DFT results

a free-standing (101) slab of tetragonal (P42/nmc) Hf0.5Zr0.5O2 with 6 cation layers (indexing cell: 3.6 × 3.6 × 5.2 Å, cation order: alternating Hf/Zr planes, H2O coverage: 2 per 45 Å² cell on each face) was studied in r²SCAN+rVV10 (remark: not checked against measurements), where its magnitude of the in-plane cation–anion polar displacement at the film center equals 0.025 angstrom and its magnitude of the cation off-centring relative to the anions, perpendicular to the surface, at the centre of the film equals 0.001 angstrom. the (11-20) 180° domain wall in wurtzite AgI (armchair domain wall between opposite polarities, -3% biaxial strain transverse to the polar axis) was studied in r²SCAN+rVV10 (remark: not checked against measurements; the cell's two walls may interact; the functionals may have ended in unlike forms of the wall; a lower form on the path isn't counted), where its domain wall formation energy per unit area equals -2.2 mJ/m². Within harmonic transition-state theory on optB88-vdW//rev-vdW-DF2, SiH3N(CH3)2_ad → N(CH3)2_ad + SiH3_ad on Mo-precovered Mo3Si(110) (Si-term., 17.7 Mo_ad/nm²) (slab cell with a surface area of 1.35 nm²) (remark: the same calculation in rev-vdW-DF2 missed its lab check on clean surfaces' barriers; may be too fast, as any rise to the separated fragments isn't counted; further bonds break past the saddle) is found to have a log₁₀ of the surface reaction probability per collision from the gas phase at 300 °C of 0.0. Vanadium incorporated on the Zr sublattice in baddeleyite (zirconia) (charge -2, spin 3/2, about C1 symmetry, nucleus: O with 3 Zr at 2.10 to 2.23 Å and 1 V at 2.26 Å, 2.26 Å from the atom with the most spin) was studied in DD-PBE0 on HSE06 geometries, where its isotropic ¹⁷O HFCC equals -1.61 MHz, its anisotropic part b of the ¹⁷O hyperfine interaction (A∥ = a_iso + 2b) equals 0.59 MHz, its ¹⁷O quadrupolar coupling constant C_Q equals 0.41 MHz and its Voronoi atomic spin population ρ equals 0.032 electrons. I trapped at a vacancy of C in TiC (space group Fm-3m) (I next to 6 Ti and 12 C, including the vacancy's formation, I taken from HI with release of H2, removed C referred to the pure element) was studied in RPBE on rescaled r²SCAN geometries (remark: not checked against measurements; the small cell strains the trapped impurity, raising its energy), where its solution energy E_sol excluding zero-point energy equals 6.65 eV and its solution energy including r2SCAN zero-point energy equals 6.68 eV. gas-phase dissociative attachment (e + Co(CF3)(CO)4 → CF3⁻ + Co(CO)4) was studied in B2GP-PLYP-D3(BJ)//ωB97X-D3(BJ) (remark: not checked against measurements; the double hybrid and the other functionals disagree; spin-contaminated), where its reaction threshold energy from thermochemistry at 0 K equals 1.36 eV. Within PBEsol + non-self-consistent spin-orbit coupling on rescaled r²SCAN geometries, a substrate-free layer, 1.48 nm thick, parallel to the (01-12) plane of Pt2Al3 (space group P-3m1, trigonal) (21-layer slab at 300 K, current in the [01-1-1] direction) (remark: not checked against measurements) is found to have a ballistic electrical conductance per unit width with a rigid -0.2 eV shift of the Fermi level of 4.76 G₀/nm, a ballistic electrical conductance per unit width with a rigid -0.1 eV shift of the Fermi level of 4.61 G₀/nm, a ballistic electrical conductance per unit width with a rigid +0.1 eV shift of the Fermi level of 4.20 G₀/nm and a ballistic electrical conductance per unit width with a rigid +0.2 eV shift of the Fermi level of 4.08 G₀/nm. An ordered alloy with Zr substituting for 1 of 16 Cu atoms in copper (space group Fm-3m, cubic) (neutral Fmmm Cu15Zr cell, [110] uniaxial tensile loading, all other stresses relaxed to zero) was studied in r2SCAN meta-GGA, where its strain perpendicular to both the pulling direction and [001] at 7.5% axial extension equals 2.5 % and its strain perpendicular to both the pulling direction and [001] at 10% axial extension equals 5.6 %. Within HSE06 hybrid DFT, In incorporated on the Ga sublattice neighboring a Ga vacancy (InGa–VGa) in gallium nitride (charge -2, spin 1/2, about Cs symmetry, nucleus: N with 3 Ga at 1.85 to 1.86 Å, 3.41 Å from the atom with the most spin, mean of 2 alike) is found to have a local p-channel spin population (PAW-sphere projection) of 0.022 electrons. Within r²SCAN-D4/SMD//B3LYP-D4, the wet-etch step in which aqueous F⁻ breaks the Si-C bond of the SiC or SiCO model cluster SiF3-CH2CH2SiH3 (3 extra explicit H2O, [etchant] = 1 M, associative pathway) (remark: this method missed its lab check) is found to have a Δ‡G at 25 °C (greatest increase from the reactants or any preceding local minimum, counting those off the path) of 106.2 kJ mol⁻¹ and a log10 of the pseudo-first-order Eyring rate constant per bond in s⁻¹ at 25 °C and 1 mol/L etchant of -5.8. B on C's site next to Cl on C's site in 4H-SiC (space group P63mc) (4H polytype, charge -1, spin 1/2, on the hexagonal site of C and the quasi-cubic site of C, about C1 symmetry, nucleus: Si with 4 C at 1.88 to 1.90 Å and 1 Si at 2.65 Å, 2.65 Å from the atom with the most spin) was studied in r²SCAN on HSE06 geometries (remark: rough, as it's sensitive to the k-mesh; the isotropic part lacks core polarization), where its ²⁹Si isotropic hyperfine coupling constant equals -25.7 MHz and its ²⁹Si anisotropic hyperfine parameter b (with A∥ = a + 2b) equals -0.99 MHz. Ge incorporated on the La sublattice (GeLa) in A-lanthanum oxide (spin magnetic moments of 0 and 1 μB in charge states -1 and -2, respectively) was studied in HISS (remark: one charge is never the lowest (negative U); one vibration describes it poorly; such barriers missed their lab check, and real ones can be far lower), where its classical electron capture barrier at charge -1 from the configuration coordinate diagram equals 0.52 eV.